DFT results

Q: What does HSE06 give for a N monovacancy paired with an Y-on-Al substitution in AlN (charge +2, spin 1/2, about Cs symmetry, nucleus: N with 4 Al at 1.82 to 1.91 Å, 1.82 Å from the atom with the most spin, mean of 2 alike)?
A: The isotropic part of the nitrogen-14 hyperfine tensor is 5.28 MHz, the ¹⁴N anisotropic hyperfine constant b (A∥ = a + 2b) is 1.55 MHz, the spin density integrated over the atom's Voronoi cell is 0.030 electrons, the l = 0 projected spin population in the atom's PAW sphere is 0.002 electrons and the atomic p spin population ρ<sub>p</sub> (PAW sphere) is 0.019 electrons.

Q: What does r2SCAN on HSE06 geometries give for an O-on-N substitution paired with a Li-on-Ga substitution in GaN (charge +1, spin 1, about C1 symmetry, nucleus: N with 3 Ga at 1.95 Å and 1 Li at 2.31 Å, with the most spin, mean of 2 alike) (remark: in a test radical the isotropic part was over 25% off the all-electron value)?
A: The isotropic part of the nitrogen-14 hyperfine tensor is 21.2 MHz and the ¹⁴N anisotropic hyperfine constant b (A∥ = a + 2b) is 14.8 MHz.